DFT results

FeAu₂ScO₄ [P-3m1] by MACE-MPA-0 (machine-learned potential) (remark: not the ground state) -> stiffness matrix element C44 23.30 GPa, isotropic Poisson ratio (VRH) 0.356, v_L (polycrystal) 4.665 km/s, v_t (polycrystal) 2.208 km/s, Debye characteristic temperature from elastic data 309.6 K
Ga₂InBSb₄ [P3m1] by DFT-PBE -> stiffness matrix element C44 23.54 GPa, isotropic Poisson ratio (VRH) 0.265, empirical-model Hv 3.912 GPa, v_L (polycrystal) 3.845 km/s, v_t (polycrystal) 2.173 km/s, Debye characteristic temperature from elastic data 235.7 K
Sn₂NiPtTi₂ [R3m] by MACE-MPA-0 (machine-learned potential) -> stiffness matrix element C44 52.99 GPa
Ni₃Pt₃Fe₂ [P4mm] by MACE-MPA-0 (machine-learned potential) -> stiffness matrix element C44 124.2 GPa